DFT (PBEsol) predicts that Rb2PdH6 (space group Fm-3m) (-1.6% [110] uniaxial strain) has an ε(0) of 6.
r2SCAN meta-GGA gives Ga4CO4 (space group I-4) (+1% [110] uniaxial strain) an ε(0) of 8.
PBEsol+D3(BJ) gives BeCd3S4 (space group P-43m) an ε(0) of 9.
DFT (PBEsol) predicts that KLiBeTe2 (space group P3m1) has an ε(0) of 10.
r2SCAN meta-GGA gives rubidium hexachlorotitanate(IV) (space group P-3m1) an ε(0) of 8.
DFT (PBEsol) gives PbSi5C6 (space group C222) an ε(0) of 12.
r2SCAN meta-GGA gives Mg2C (space group Fm-3m) (+3% biaxial strain in the (001) plane, other dimensions held) an ε(0) of 17.
DFT (PBEsol) gives ZnCN2 (space group I-42d) an ε(0) of 7.
r2SCAN meta-GGA gives BaMgTl2Cl6 (space group R-3) an ε(0) of 11.
r2SCAN meta-GGA predicts that PbTi2SnO6 (space group Amm2) has an ε(0) of 32.
DFT (PBEsol) predicts that Cs2Na2Mg4SbAs3 (space group I4mm) ((001) in-plane biaxial strain of -2.4%) (remark: doubtful) has an ε(0) of 13.
DFT (PBEsol) predicts that Cs2Pd2PtSe4 (space group Fmmm) (+1.5% biaxial strain in the (010) plane, other dimensions held) (remark: doubtful) has an ε(0) of 11.